Computed values

Crystal & Space group & Case & Functional & Remark & Surface energy γ [J/m2] \\
\hline
Ti2CrSi6 & C222 & (001) surface, 6.4 Å film & PBEsol & doubtful: it includes the strain energy of another functional's geometry & 2.2 \\
Al$_4$OsRu (110) & C2/m & 11.8 Å thick film & PBE & doubtful: it includes the strain energy of another functional's geometry & 2.3 \\
In2Ga2AlP5 & R3m & (11-20) surface, 7.9 Å film & revPBE+D3(BJ) & doubtful: it includes the strain energy of another functional's geometry & 1.0 \\
CN$_2$Nb$_2$W (010) & Amm2 & 4.4 Å thick film & PET-OMat-S (machine-learned potential) & - & 2.7 \\
PtSnTe$_4$ (100) & C2/m & 10.9 Å thick film & PBE & doubtful: it includes the strain energy of another functional's geometry & 0.0 \\
ZnO & F-43m & (110) surface, 4.9 Å film & PET-OMAD-S+D3(BJ) (machine-learned potential) & - & 1.4 \\
CdHgTe$_2$ (11$\bar{2}$0) & R3m & 6.9 Å thick film & PBEsol & - & 0.2 \\
In$_3$La (111) & Pm$\bar{3}$m & 5.4 Å thick film & PBEsol+D3(BJ) & doubtful: it includes the strain energy of another functional's geometry & 1.2 \\
CuIr (11$\bar{2}$0) & R$\bar{3}$m & 8.0 Å thick film & vdW-DF-cx & - & 3.1 \\
LiInO2 & I41/amd & (110) surface, 9.2 Å film & rVV10 & doubtful: it includes the strain energy of another functional's geometry & 1.6 \\
wurtzite indium antimonide (10$\bar{1}$0) & - & 4.0 Å thick film & PW91 & doubtful: it includes the strain energy of another functional's geometry & 0.3 \\
ZrBrCl & P4/nmm & (100) surface, 11.6 Å film & PBE & - & -0.3 \\
Co$_2$GeSi (001) & P2$_1$ & 4.6 Å thick film & PBEsol & doubtful: it includes the strain energy of another functional's geometry & 2.2 \\
GeSiW (001) & Cmcm & 11.6 Å thick film & PBE & - & 1.9 \\
LuOs2Si2 & I4/mmm & (100) surface, 6.2 Å film & r2SCAN+rVV10 & doubtful: it includes the strain energy of another functional's geometry & 2.8 \\
C$_2$CrTi (10$\bar{1}$0) & R$\bar{3}$m & 4.3 Å thick film & PBE & doubtful & 3.2 \\
HfSiO$_4$ (hafnium silicate) & P$\bar{4}$2$_1$m & (100) surface, 9.0 Å thick film & PBE & doubtful: it includes the strain energy of another functional's geometry & 0.5 \\
Fe$_3$Si (triiron silicide) & Fm$\bar{3}$m & (110) surface, 9.9 Å thick film & MACE-MPA-0 (machine-learned potential) & - & 2.2 \\
MoNW (110) & I4$_1$md & 6.0 Å thick film & PBE & - & 2.7 \\
hcp ruthenium (0001) & P6$_3$/mmc & 12.7 Å thick film & PET-MAD-S 1.6 (machine-learned potential) & - & 2.7 \\
Hf2TiC3 & Immm & (001) surface, 14.3 Å film & SevenNet-0 (machine-learned potential) & - & 3.2 \\
In$_2$STe (110) & Pmn2$_1$ & 7.8 Å thick film & PBE & doubtful: it includes the strain energy of another functional's geometry & 0.1 \\
GaAlP2 & R3m & (11-20) surface, 11.6 Å film & PW91 & doubtful: it includes the strain energy of another functional's geometry & 0.8 \\
FeRu (110) & P4/mmm & 7.3 Å thick film & RPBE & doubtful: it includes the strain energy of another functional's geometry & 2.7 \\